{"compound": "GaN(10-10) with one NH2 on each surface Ga atom and one H on each surface N atom", "system": "Ga atom (in CH5GaN; bonded to N and C, and to 2 N of the surface) of the adsorbed product of the step N-GaMe2* + NH3 → N-GaMe(NH2)* + CH4 (earlier: GaMe3 binds at N-H and loses Me as CH4), adsorbate coverage of 1.01 per nm²", "method": "r²SCAN on r²SCAN+rVV10 geometries", "remark": "the product may have lower forms", "atoms-in-molecules (AIM) charge on Ga in the ground state [e]": 1.53, "Bader charge of Ga with the core hole (hole charge included) [e]": 1.85, "adsorbate Bader electron gain in the core-hole state (overstates charge transfer)": 0.37}